{"compound": "amorphous Al2SiO5", "system": "reaction Si-O + H2O → Si-OH + H-O of one molecule with one Si-O bond, at one 1.57 Å bond picked for a low transition state, with the attacked Si bonded to 4 O, and the leaving O to 1 Si and 1 Al at an angle of 147° to the bond, in the product", "method": "r²SCAN+rVV10", "remark": "a learned potential made the glass; other bonds change too; the attacked bond doesn't fully break", "distance from the attacked Si to the leaving O [Å]": 1.69, "distance from the attacked Si to the molecule's O [Å]": 1.90, "distance from the molecule's O to the transferred H [Å]": 2.67, "distance from the leaving O to the transferred H [Å]": 1.01}
{"compound": "densified amorphous SiO2", "system": "reaction Si-O + H2O → Si-OH + H-O of one molecule with one Si-O bond, at one 1.64 Å bond picked for a low product, with the attacked Si bonded to 4 O, and the leaving O to 2 Si at an angle of 123° to the bond, with the molecule beside it, before it reacts", "method": "r²SCAN+rVV10", "remark": "the glass is a bond-switching model", "distance from the attacked Si to the leaving O [Å]": 1.67, "distance from the attacked Si to the molecule's O [Å]": 1.87, "distance from the molecule's O to the transferred H [Å]": 0.99, "distance from the leaving O to the transferred H [Å]": 3.16}
{"compound": "a-SiOCN (11 at.% H, Si40O40N18C10H14 supercell)", "system": "reaction Si-O + H2O → Si-OH + H-O of one molecule with one Si-O bond, at one 1.67 Å bond picked for a low product, with the attacked Si bonded to 3 O and 1 C, and the leaving O to 2 Si at an angle of 172° to the bond, in the product", "method": "r²SCAN+rVV10", "remark": "the glass is a bond-switching model", "distance from the attacked Si to the leaving O [Å]": 3.54, "distance from the attacked Si to the molecule's O [Å]": 1.62, "distance from the molecule's O to the transferred H [Å]": 1.67, "distance from the leaving O to the transferred H [Å]": 0.98}
{"compound": "fluorinated silica glass (SiOF) at 7 at.% F (simulated as Si36F8O68)", "system": "reaction Si-O + HCl → Si-Cl + H-O of one molecule with one Si-O bond, at one 1.59 Å bond picked as typical, with the attacked Si bonded to 1 F and 3 O, and the leaving O to 2 Si at an angle of 153° to the bond, with the molecule beside it, before it reacts", "method": "r²SCAN+rVV10", "remark": "the glass is a bond-switching model", "distance from the attacked Si to the leaving O [Å]": 1.60, "distance from the attacked Si to the molecule's Cl [Å]": 3.91, "distance from the molecule's Cl to the transferred H [Å]": 1.29, "distance from the leaving O to the transferred H [Å]": 3.11}
{"compound": "amorphous Si2N2O", "system": "reaction Si-O + HF → Si-F + H-O of one molecule with one Si-O bond, at one 1.64 Å bond picked as typical, with the attacked Si bonded to 1 O and 3 N, and the leaving O to 2 Si at an angle of 114° to the bond, in the product", "method": "r²SCAN+rVV10", "remark": "a learned potential made the glass; the attacked bond doesn't fully break", "distance from the attacked Si to the leaving O [Å]": 1.84, "distance from the attacked Si to the molecule's F [Å]": 1.73, "distance from the molecule's F to the transferred H [Å]": 3.22, "distance from the leaving O to the transferred H [Å]": 1.07}
{"compound": "porous organosilicate glass (SiCOH) with two methyl groups to three Si (modelled as Si27C18O45H54)", "system": "reaction Si-O + HBr → Si-Br + H-O of one molecule with one Si-O bond, at one 1.63 Å bond picked for a low product, with the attacked Si bonded to 3 O and 1 C, and the leaving O to 2 Si at an angle of 151° to the bond, with the molecule beside it, before it reacts", "method": "r²SCAN+rVV10", "remark": "the glass is a bond-switching model", "distance from the attacked Si to the leaving O [Å]": 1.65, "distance from the attacked Si to the molecule's Br [Å]": 4.21, "distance from the molecule's Br to the transferred H [Å]": 1.45, "distance from the leaving O to the transferred H [Å]": 1.88}
{"compound": "amorphous SiO2 with one OH group per six Si atoms (Si36O75H6 model)", "system": "reaction Si-O + H2O → Si-OH + H-O of one molecule with one Si-O bond, initial state with the molecule next to one representative site: d(Si–O) = 1.62 Å, ∠Si–O–Si = 131°, attacked Si neighbors 4 O, leaving O neighbors 2 Si", "method": "r²SCAN+rVV10", "remark": "the glass is a bond-switching model", "distance from the attacked Si to the leaving O [Å]": 1.61, "distance from the attacked Si to the molecule's O [Å]": 5.18, "distance from the molecule's O to the transferred H [Å]": 0.97, "distance from the leaving O to the transferred H [Å]": 4.98}
{"compound": "organosilica glass (SiCOH) with Si:CH3 = 3:1 (model composition Si30C10O55H30)", "system": "reaction Si-O + H2O → Si-OH + H-O of one molecule with one Si-O bond, one 1.64 Å bond screened for a low transition-state energy, first shell of attacked Si: 3 O and 1 C, of leaving O: 2 Si at 124° from the bond, molecule at the site but not yet reacted", "method": "r²SCAN+rVV10", "remark": "the glass is a bond-switching model", "distance from the attacked Si to the leaving O [Å]": 1.64, "distance from the attacked Si to the molecule's O [Å]": 3.80, "distance from the molecule's O to the transferred H [Å]": 0.97, "distance from the leaving O to the transferred H [Å]": 3.11}
{"compound": "organosilicate glass (SiCOH) with CH3/Si = 1 (Si22C22O33H66 model)", "system": "reaction Si-O + H2O → Si-OH + H-O of one molecule with one Si-O bond, product structure for one 1.63 Å bond taken as typical, between an attacked Si with 3 O and 1 C nearest neighbours and a leaving O with 2 Si at 148° to the bond", "method": "r²SCAN+rVV10", "remark": "the glass is a bond-switching model", "distance from the attacked Si to the leaving O [Å]": 3.28, "distance from the attacked Si to the molecule's O [Å]": 1.63, "distance from the molecule's O to the transferred H [Å]": 3.08, "distance from the leaving O to the transferred H [Å]": 0.97}
{"compound": "hybrid organosilica glass (SiCOH) with CH2 substituted for one in four bridging oxygens (simulation cell Si32C16O48H32)", "system": "reaction Si-O + HBr → Si-Br + H-O of one molecule with one Si-O bond, final state, one site selected for a low TS, site geometry: d(Si–O) = 1.64 Å, ∠Si–O–Si = 135°, neighbors: 3 O + 1 C (attacked Si), 2 Si (leaving O)", "method": "r²SCAN+rVV10", "remark": "the glass is a bond-switching model", "distance from the attacked Si to the leaving O [Å]": 4.08, "distance from the attacked Si to the molecule's Br [Å]": 2.25, "distance from the molecule's Br to the transferred H [Å]": 2.41, "distance from the leaving O to the transferred H [Å]": 0.96}
{"compound": "phosphosilicate glass with one P to eight Si (modelled as Si32P4O74)", "system": "reaction Si-O + HCl → Si-Cl + H-O of one molecule with one Si-O bond, at one 1.63 Å bond picked as typical, with the attacked Si bonded to 4 O, and the leaving O to 2 Si at an angle of 156° to the bond, at the transition state", "method": "r²SCAN+rVV10", "remark": "the glass is a bond-switching model; the highest of 3 saddles; a higher saddle may lie on the way", "distance from the attacked Si to the leaving O [Å]": 2.49, "distance from the attacked Si to the molecule's Cl [Å]": 2.17, "distance from the molecule's Cl to the transferred H [Å]": 2.72, "distance from the leaving O to the transferred H [Å]": 0.98}